Computed values

1. platinum palladium nickel silicide PtPdNi2Si2 in P4mm: r2SCAN lattice constant a 3.543 Å, lattice constant c 6.020 Å, density 10.44 g/cm³, mean distance to the nearest neighbour 2.319 Å, shortest distance from Pt to its first shell of neighbours 2.374 Å, longest distance from Pt to its first shell of neighbours 2.992 Å
2. Pb2Se3S in Pm: HSE06 volume 30.9 Å³ per atom
3. hafnium aluminum tin carbide Hf4AlSnC2 in P-6m2: r2SCAN density 10.84 g/cm³, mean distance to the nearest neighbour 2.458 Å, lattice constant a 3.298 Å, lattice constant c 14.37 Å, mean distance from the Hf site to its 3 nearest neighbours 2.270 Å
4. L12 MnNi3 in Pm-3m, -1.6% biaxial strain in the (001) plane: HSE12s (remark: without LO-TO splitting) top optical phonon 282 cm⁻¹